Calculated properties

RPBE//r2SCAN+rVV10 run on α-cristobalite SiO2(101) with 4.9 F per nm², ligand transfer F* + HCOOH → HCOO* + HF, which hands HCOO to a top Si atom (originally bonded to 3 O and 1 F), 1.63 nm² cell (remark: not checked against measurements) finished: initial-state adsorption energy E_ads (negative values indicate binding) = 0.05 eV, net reaction energy including product desorption, relative to the separated reactants = 0.70 eV, E(adsorbed products) − E(separated reactants) = 0.61 eV, desorption energy of the product molecule = 0.10 eV
DFT (LDA) run on bilayer of H-WSTe (Te-W-S from the bottom) on H-WSTe (S-W-Te from the bottom) sliding from AbA BcB to AbA CaC stacking, stacking listed bottom to top, anions in uppercase (remark: not checked against measurements) finished: in-plane lattice constant held at the single-layer value = 3.300 angstrom, change in the electrostatic potential rise from the vacuum below to the vacuum above = 42.1 mV, 2D ferroelectric polarization (half the magnitude of the out-of-plane dipole change per area on switching) = 0.187 pC/m, E_barrier for interlayer sliding = 16.00 meV per unit cell, interlayer sliding barrier per unit area = 1.697 meV Å⁻², maximum interlayer shear stress = 454 MPa
DFT (r2SCAN) run on zinc-blende ZnS in F-43m, interstitial H next to interstitial H, charge 0, D2d symmetry, local vibrational mode: the highest of 4, mainly a stretch of H-H finished: anharmonic fundamental wavenumber without mode coupling = 3996 cm^-1, anharmonic first-overtone frequency = 7719 cm^-1, anharmonically corrected fundamental band position after exchange of both H for D = 2884 cm^-1, frequency ratio r = ω_H/ωD including anharmonicity = 1.386, percentage change in wavenumber from harmonic to anharmonic = -6.2 %
rev-vdW-DF2 run on AbbA BccB-to-AbbA CaaC sliding path of the Se-In-In-Te-Te-In-In-Se (bottom to top) In2SeTe bilayer of GaSe-type layers, stacking listed bottom to top, anions in uppercase (remark: the same calculation in r2SCAN+rVV10 missed its lab check; sensitive to the choice of valence shells) finished: shear DW width (FK model) = 3.29 nm